First-principles data

triclinic NaNd(SO₄)₂ (space group P1̄, no. 2)
functional: r²SCAN
ω_LO,max: 1248 cm^-1

6R-calcium disilicide (space group R3̄m, no. 166), holes
functional: HSE06 + SOC
thermopower at 300 K for a doping level of 1e+18 cm⁻³: -11 μV/K
thermopower at 300 K for a doping level of 1e+19 cm⁻³: -11 μV/K
thermopower at 300 K for a doping level of 1e+20 cm⁻³: -11 μV/K
thermopower at 300 K for a doping level of 1e+21 cm⁻³: -12 μV/K